[r2SCAN+rVV10] Lu₂Te₃ (R-3m): density = 7.43 g/cm³, energy above competing phases = 72 meV/atom, cohesive energy = 4.82 eV/atom; vs experimental value: Lu2Te3 (Fddd): density = 7.8 g/cm³
[GGA-PBE] TiFeCoSi (F-43m): energy of formation = -0.65 eV/atom
[HSE] PaOBr₃ (C2/m): theoretical band gap = 3.13 eV
[r²SCAN] Ba3TaAs5 (P63/m): net moment = 0.00 μB/atom
[r²SCAN] VPt (P4/mmm): density = 14.38 g/cm³, energy above competing phases = 41 meV/atom, cohesive energy = 5.81 eV/atom, states at Fermi level = 0.64 per eV per atom
[GGA-PBE] NbNiB (Cmcm): energy of formation = -0.59 eV/atom
[HSE] RbAuTe (P2₁3): theoretical least direct gap = 1.47 eV
[r2SCAN+rVV10] MgB₇ (Imma): net moment = 0.00 μB/atom
[r2SCAN+rVV10] HgV2O6 (C2/c): net moment = 0.00 μB/atom
[HSE] NaAuSeS (Cm): net moment = 0.00 μB/atom
[r2SCAN+rVV10] RbSn₃As₃ (Pnma): net moment = 0.00 μB/atom
[r2SCAN+rVV10] FeRhSi (P-3m1): largest atomic moment = 3.16 μB, magnetisation = 0.91 T, size of the spin polarisation at Fermi level = 5 %, lead of parallel spins over the best other order = 13 meV per magnetic atom
[r2SCAN+U] Li₂Fe₃RuO₈ (P6₃mc): volume = 10.2 Å³/atom
[r2SCAN+U] CuMnCrO₄ (P4₁22): density = 5.41 g/cm³
[r²SCAN] Pb₂MgF₆ (Fmm2): volume = 13.6 Å³/atom
[r2SCAN+rVV10] BC8N (Pc): density = 2.29 g/cm³, energy above competing phases = 29 meV/atom, cohesive energy = 7.53 eV/atom